Simulation summary

Calculations on vacant O site in a stack of non-crystalline HfO2 between W(110) contacts (interface 2, 1.3 Å from the electrode's outermost plane, site bonded to 1 Hf and 3 W, 8.8×10¹³ /cm²) with LAK (remark: one site in one model; only its sign was checked against measurements) yield a shift in electron barrier height (positive if the EWF increases) of 0.04 eV.

With LAK, we obtain for a Ta vacancy in a stack of amorphous HfO2 between TaN(001) electrodes with 4.8 more O per nm² (in the electrode's outer plane at interface 1, at a site bonded to 5 N + 1 O, 8.0×10¹³ per cm²) (remark: one site in one model; includes a wider rearrangement of the stack; only its sign was checked against measurements) a shift in electron barrier height (positive if the EWF increases) of 0.16 eV.

Calculations on interstitial H in a stack of orthorhombic Hf0.5Zr0.5O2 between W(001) electrodes with 6.0 more O per nm² (3.1 Å into the electrode, measured from interface 2, 7.5×10¹³/cm²) with HSE06 hybrid DFT (remark: one site in one model; only its sign was checked against measurements) yield a shift in electron barrier height (positive if the EWF increases) of -0.01 eV.

With HSE06 hybrid DFT, we obtain for O interstitial in an O-enriched TiN(001)/a-ZrO2/TiN(001) stack (+5.2 O/nm²) (2.3 Å into the electrode, measured from interface 1, 8.6×10¹³/cm²) (remark: one site in one model; the defect moves or rebonds away from this site; includes a wider rearrangement of the stack; another form of the defect shifts it differently; only its sign was checked against measurements) a shift in electron barrier height (positive if the EWF increases) of -0.12 eV.

Calculations on interstitial O in a stack of amorphous Al2O3 between Mo(110) electrodes with 6.2 more O per nm² (1.1 Å from the electrode's outer plane at interface 2, 8.9×10¹³ per cm²) with r2SCAN meta-GGA (remark: one site in one model; only its sign was checked against measurements) yield a shift in electron barrier height (positive if the EWF increases) of 0.42 eV.

Calculations on an nitrogen vacancy in a stack of a-Al2O3 between two TiN(001) electrodes (interface 1, electrode-side interfacial plane, coordination 1 Al + 5 Ti, 8.6×10^13 cm^-2) with r2SCAN meta-GGA (remark: one site in one model; only its sign was checked against measurements) yield a shift in electron barrier height (positive if the EWF increases) of -0.03 eV.

Calculations on F replacing O in the Mo(110) / a-SiO2 / Mo(110) stack with 1.8 O atoms per nm² in excess (3.2 Å from the electrode's outer plane at interface 1, in the amorphous SiO2, at a site bonded to 2 Mo + 1 Si, 8.9×10¹³ per cm²) with HSE06 hybrid DFT (remark: one site in one model; the defect moves or rebonds away from this site; includes another atom's leaving its site; includes a wider rearrangement of the stack; only its sign was checked against measurements) yield a shift in electron barrier height (positive if the EWF increases) of 0.35 eV.

With HSE06 hybrid DFT, we obtain for interstitial O in a stack of orthorhombic Hf0.5Zr0.5O2 between TiN(111) electrodes (at interface 2, 1.2 Å away from the last atomic plane of the electrode, 6.3×10¹³ cm⁻²) (remark: one site in one model; the oxide holds a little charge at the Fermi level; run without spin; only its sign was checked against measurements) a shift in electron barrier height (positive if the EWF increases) of -0.01 eV.

With HSE06 hybrid DFT, we obtain for interstitial O in a stack of amorphous HfO2 and amorphous SiO2 between TiN(001) electrodes with 1.7 more O per nm² (3.2 Å inside the electrode from interface 1 (with the amorphous HfO2), 8.6×10¹³ per cm²) (remark: one site in one model; only its sign was checked against measurements) a shift in electron barrier height (positive if the EWF increases) of -0.03 eV.

With r2SCAN meta-GGA, we obtain for interstitial O in a stack of monoclinic HfO2(010) between Mo(110) electrodes with 5.6 more O per nm² (3.8 Å from the electrode's outer plane at interface 1, in the monoclinic HfO2, 9.4×10¹³ per cm²) (remark: one site in one model; the defect moves or rebonds away from this site; only its sign was checked against measurements) a shift in electron barrier height (positive if the EWF increases) of 0.03 eV.

With LAK, we obtain for interstitial O in a stack of amorphous ZrO2 between Pt(111) electrodes (3.7 Å inside the electrode from interface 1, 9.9×10¹³ per cm²) (remark: one site in one model; run without spin; only its sign was checked against measurements) a shift in electron barrier height (positive if the EWF increases) of -0.10 eV.

With LAK, we obtain for La substituting for Hf in amorphous HfO2 sandwiched between Pt(111) electrodes (2.6 Å from the electrode's outer plane at interface 1, at a site bonded to 6 O, 9.9×10¹³ per cm²) (remark: one site in one model; includes another atom's leaving its site; includes a wider rearrangement of the stack; another form of the defect shifts it differently; run without spin; only its sign was checked against measurements) a shift in electron barrier height (positive if the EWF increases) of -0.05 eV.